First-principles data

compound; symmetry; case; method; result; measured
Ac3SnS3; R32, no. 155; -; r²SCAN+rVV10; "mass density 6.89 g/cm3; formation energy ΔE_cp relative to the most competing phases 54 meV/atom; E_coh per atom 5.48 eV per atom"; -
KAgBr2; Cmcm, no. 63; -; HSEsol; ΔH_f -1.2 eV per atom; -
Hf3TaFe7Be; P3m1, no. 156; -; DFT (r2SCAN); "mass density 11.16 g/cm3; formation energy ΔE_cp relative to the most competing phases 35 meV/atom; E_coh per atom 5.50 eV per atom; density of states at the Fermi level 0.56 per eV per atom"; -
KCu3S2; P-3m1, no. 164; -; DFT (PBE); "mass density 3.30 g/cm3; E_coh per atom 3.45 eV per atom"; KCu3S2 (CsAg3S2 type, C2/m): density 4.46 g/cm³ (X-ray density, X-ray diffraction)
FeVSiO5; C2/c, no. 15; -; PBE+U; mass density 3.86 g/cm3; -
Sr2CoMnO5; Ima2, no. 46; -; r²SCAN+U; net spin moment 0.0 μB per atom; -
KCu2GeTe4; I-42m, no. 121; -; DFT (r2SCAN); cell volume per atom 30 Å³ per atom; -
cubic KCaF3; -; -; PBE0; net spin moment 0.0 μB per atom; -
Co3Pt; I4/mmm; -; DFT (r2SCAN); cell volume per atom 12 Å³ per atom; -
Li2NiP; P4/nmm; -; the learned potential PET-OMATPES, at its own relaxed structure and not DFT's; "mean atomic volume of the MLFF-optimized structure 11.15 Å³ per atom; E_f (MLIP energies, MLIP-relaxed geometries) -0.556 eV per atom; energy relative to competing phases from a machine-learning potential at its own optimized geometries 145 meV/atom"; -
Rb3Li2Mn3O8; P2, no. 3; -; r²SCAN+U; mass density 3.35 g/cm3; -
ScZn3; P6_3/mmc, no. 194; -; DFT (r2SCAN); cell volume per atom 16 Å³ per atom; -
NaAlSnO4; P-6, no. 174; compare: mixture; DFT (PBEsol); band gap calculated with the PBEsol functional 2.53 eV; -
cubic CsSnBr3; -; -; the Wannier-Mott model (on r²SCAN's masses and permittivity); calculated electron–hole binding energy counted in the optical gap E_opt 0.01 eV; -
Li2S; Pnma, no. 62; -; r²SCANh; "calculated direct band gap 5.35 eV; mass density 1.77 g/cm3"; Li2S (Fm-3m): density 1.64 g/cm³
KCaCu2P2; P6_3/mmc, no. 194; -; DFT (r2SCAN); cell volume per atom 20 Å³ per atom; -